DFT results

SrRuTeO6 [P312], F substituting for O, 1 in 18; DFT-r2SCAN; substitution energy -0.6 eV
AsBi2O10PPb2 [P1, No. 1]; DFT-PBEsol; mean electronic relative permittivity 4.594; long-wavelength refractive index (mean over directions) 2.143
O5SiTiZn [Cc, No. 9], Bi_Si, 1-in-4 replacement; r2SCAN+D3(BJ) (remark: doubtful: it includes the strain energy of another functional's geometry); substitution energy 7.8 eV
AgCNO [P21/m, No. 11]; r2SCAN+D3(BJ); formation energy -0.3 eV per atom; vs measured: formation enthalpy -21.1 kcal/mol, or -0.229 eV/atom (cyanate, 298 K)
FO3PSn [P21/c, No. 14], 2D form, 1-layer-thick film; DFT-HSE06; calculated band gap 5.0 eV
Ge3La3Sc2 [P63/mcm, No. 193], Lu_Sc, 1-in-8 replacement; DFT-r2SCAN; substitution energy -0.1 eV
CdHg4Te8Zn3 [Cm, No. 8], Au_Hg (site 1 of 4), 1-in-12 replacement; DFT-HSE06; calculated widest gap near the Fermi level 0.504 eV; calculated gap between filled and empty levels 0.000 eV
Ga6SSeTe4, neutral S_Te (site 4 of 4) in a sheet, simulation box of 60 atoms; DFT-HSE06 (remark: doubtful); ionization energy 5.8 eV
HgS2Zr [R-3m, No. 166], (11-20)-oriented surface, 7.2 Å thick layer; BLYP; electron affinity 3.8 eV
Hf2NiTa [P4/mmm, No. 123], (110)-oriented surface, 13.2 Å thick layer; DFT-PBEsol; work function 4.2 eV
Nb3Ni2 [I4/mmm, No. 139]; DFT-r2SCAN; lattice constant a 3.204 Å; lattice constant c 14.70 Å; density 8.717 g/cm³; mean distance to the nearest neighbour 2.658 Å; shortest distance between two atoms 2.613 Å
CsNa2H3 [Immm], (100) surface, 8.2 Å film; DFT (LDA) (remark: doubtful: it includes the strain energy of another functional's geometry); surface energy 0.4 J/m²
InGa6P2As5 [Imm2], neutral Ga vacancy (site 5 of 6), 28-atom cell, from the pure elements; optB88-vdW (remark: doubtful: the cell isn't fully relaxed); formation energy 3.5 eV
GaSr3Zn3 [P-1, No. 2], Al_Zn (next to 2 Zn), 1-in-12 replacement; DFT-r2SCAN; density of states within about 0.4 eV of the Fermi level 0.617 states/eV per atom
AgAl5Co4 [P4/mmm, No. 123]; DFT-r2SCAN; formation energy -0.4 eV per atom
BiFrNa2, (010)-oriented slab, ~8 Å thick, indexed on the ordered crystal's axes, outermost Na replaced by Li; DFT-HSE06; calculated smallest direct gap 0.944 eV
SrAgTaS4 [P21/m], (001) surface, 7.7 Å film; DFT-PBEsol; electron affinity 3.7 eV
As2Ga3P [Cc, No. 9]; DFT-HSE06; calculated smallest direct gap 1.820 eV
C11b PdTi2, Pt_Pd, 1-in-9 replacement; DFT-PBEsol; density of states within about 0.4 eV of the Fermi level 0.757 states/eV per atom
InGa6AlN8 [P-4m2], neutral Ga vacancy (site 2 of 2), 32-atom cell; DFT-r2SCAN; mean outward shift of the defect site's first shell of neighbours 0.208 Å; largest shift of a host atom 0.288 Å
ZrCr2Al4 [I4/mmm], neutral Cr-on-Al antisite, 28-atom cell, from the pure elements; DFT-PBEsol; formation energy 0.7 eV
BaGa3Mg, (100)-oriented slab, about 14 Å thick, with aluminum in place of the outermost gallium; DFT-r2SCAN; density of states within about 0.2 eV of the Fermi level 0.420 states/eV per atom
Pd9Ta2V [P4/mmm, No. 123], neutral Vac_Pd (site 3 of 4), simulation box of 24 atoms; DFT-r2SCAN (remark: not the ground state); density of states within about 0.4 eV of the Fermi level 0.608 states/eV per atom; spin polarisation near the Fermi level 33.60 %; net spin moment of the cell 6.18 μB; largest spin moment on one atom 2.354 μB
CoGaRuV [P4mm, No. 99]; PET-OMat-S (machine-learned potential); bulk modulus 196 GPa
GeTe2 [I-42d], B substituting for Ge, 1 in 16; DFT-PBEsol (remark: doubtful: the k-mesh, or the interpolation on it, may be too coarse); lattice constant a 5.695 Å; lattice constant c 11.28 Å; change in volume per atom -3.663 %
Ni2Te3V [P21/m, No. 11]; rVV10; volume 22 Å³ per atom
RaS3Sr2 [P-3m1, No. 164]; r2SCAN+SOC (remark: doubtful: it includes the strain energy of another functional's geometry); formation energy -2.4 eV per atom
CdPb2SeTe2 [P3m1, No. 156], (11-20)-oriented surface, 8.7 Å thick layer; HISS; ionization energy 5.4 eV
GeIn2Pd5 [Pbam, No. 55], (100)-oriented surface, 11.2 Å thick layer; DFT-HSE06; density of states within about 0.2 eV of the Fermi level 0.282 states/eV per atom
Ag2In3Sn3 [C222]; DFT-r2SCAN; density 7.891 g/cm³; mean distance to the nearest neighbour 3.174 Å; mean distance from In to its 12 nearest neighbours 3.238 Å
orthorhombic CuGeO3, Te_Ge, 1-in-6 replacement; r2SCAN+rVV10 (remark: not the ground state); lattice constant a 8.258 Å; lattice constant b 3.039 Å; lattice constant c 4.785 Å; mean distance from the doped site to its 4 nearest neighbours 1.991 Å; change in volume per atom 3.084 %
In2N7Sc3Y2 [R3m, No. 160], Lu_Sc (site 3 of 3), 1-in-9 replacement; DFT-HSE06; calculated widest gap near the Fermi level 1.683 eV; calculated gap between filled and empty levels 1.683 eV